Simulation summary

[PBEsol ΔSCF on r2SCAN+rVV10 geometries] OH-terminated α-cristobalite SiO2(101) bearing 4.9 single Si–OH groups per square nanometer, C atom (in C2H4Al; bonded to 2 H, C and Al; one of 2 alike) of the adsorbed product of the step O-AlEt2* → O-Al(CH2CH2)* + C2H6 (earlier: AlEt3 monomer binds at O-H and loses Et as C2H6), coverage 0.61 per nm² (remark: not checked against measurements; the product may have lower forms): C 1s core-level shift vs. C bonded to 2 H, C and Al in gas-phase Al(C2H5)3 = -0.88 eV
[r2SCAN ΔSCF on r2SCAN+rVV10 geometries] a-HfO2 functionalized with OH at 6.7 groups/nm², C atom (bonded to 3 H and C; one of 3 alike) of intact adsorbed tBuCOOH, coverage 0.84 per nm² (remark: not checked against measurements; one small patch, and a learned potential made the glass; at best metastable, as a reacted form is lower): core-level C 1s binding-energy shift (relative to C bonded to 3 H and C in gaseous tBuCOOH, a mean over 3 such atoms) = -0.97 eV, initial-state part of the C 1s shift (relative to C bonded to 3 H and C in gaseous tBuCOOH, a mean over 3 such atoms) = 0.25 eV, final-state (screening) part of the C 1s shift (relative to C bonded to 3 H and C in gaseous tBuCOOH, a mean over 3 such atoms) = -1.22 eV